{"formula": "NiCoFe10", "sg": "P-1", "xc": "MS-B86bl", "net magnetic moment μ [μ_B/atom]": 2.42}
{"formula": "MnRh2Cd4", "sg": "P4/mmm", "xc": "r²SCAN", "E_f [eV per atom]": -0.08}
{"formula": "CoBi2O6", "sg": "P-31m", "xc": "optPBE-vdW", "E_f [eV per atom]": -0.88}
{"formula": "Au2Ni5Sb", "sg": "I4/mmm", "case": "in the Ni5Mn2Sb lattice", "xc": "r²SCAN", "c33 [GPa]": 323.5, "c44 [GPa]": 102.0, "Voigt-Reuss-Hill Poisson ratio ν_VRH": 0.367, "polycrystalline P-wave velocity [km s⁻¹]": 5.321, "transverse acoustic velocity vT in polycrystalline form [km s⁻¹]": 2.441, "Debye temperature ΘD from the average sound velocity [K]": 355.5}
{"formula": "Mo3Te4", "sg": "R-3", "xc": "r²SCAN+D3(BJ)-ATM", "calculated band gap [eV]": 0.00, "experiment": "band gap 0 eV (hR15, a metal, no gap)"}
{"formula": "InAl3Sc2N6", "sg": "P1", "xc": "HSE06", "calculated minimum direct band gap [eV]": 4.182, "median energy of optical transitions [eV]": 7.380}
{"formula": "Mg4S2I3Br", "sg": "Cm", "xc": "PBEsol+D3", "cell volume per atom [Å³/atom]": 24.9}
{"formula": "Al3Ru4Nb", "sg": "Cmmm", "xc": "LDA (VWN)", "D(E) averaged from about 0.2 eV below to about 0.2 eV above EF [states/eV per atom]": 0.482}
{"formula": "C3H9ClSi", "sg": "P21/m", "case": "under 0.5 GPa pressure", "xc": "r²SCAN+D3(BJ)", "average electron effective mass [m₀]": 0.54}
{"formula": "NiPdFeV", "sg": "P2/m", "xc": "TM", "net magnetic moment μ [μ_B/atom]": 0.67}
{"formula": "Pd2Co", "sg": "I4/mmm", "xc": "PBEsol", "polycrystalline P-wave velocity [km s⁻¹]": 5.390, "transverse acoustic velocity vT in polycrystalline form [km s⁻¹]": 2.826, "Debye temperature ΘD from the average sound velocity [K]": 396.9}
{"formula": "W2NbTe6", "sg": "Cm", "xc": "BEEF-vdW", "D(E) averaged from about 0.2 eV below to about 0.2 eV above EF [states/eV per atom]": 0.488}
{"formula": "BiInNaH", "sg": "P63mc", "xc": "TPSSh", "calculated band gap [eV]": 0.48}
{"formula": "Bi2CdK2Rb2", "sg": "R-3m", "xc": "SCAN", "orientationally averaged effective hole mass (harmonic average) [m₀]": 1.250}
{"formula": "Pb4Au2La3", "sg": "C2/m", "xc": "r²SCAN", "theoretical density [g/cm³]": 10.14, "mean distance to the closest neighbouring atom [Å]": 2.912, "unit-cell parameter a [Å]": 12.41, "lattice parameter b [Å]": 4.802, "unit-cell edge length c [Å]": 9.279, "angle between the a and c axes of the conventional cell [°]": 104.0}
{"formula": "In4NP2As", "sg": "Pm", "case": "-2% (100) biaxial strain", "xc": "r²SCAN", "unit-cell parameter a [Å]": 6.689, "lattice parameter b [Å]": 3.948, "unit-cell edge length c [Å]": 6.897, "theoretical density [g/cm³]": 5.563, "mean distance to the closest neighbouring atom [Å]": 2.358, "shortest As–neighbor distance in the first coordination shell [Å]": 2.588}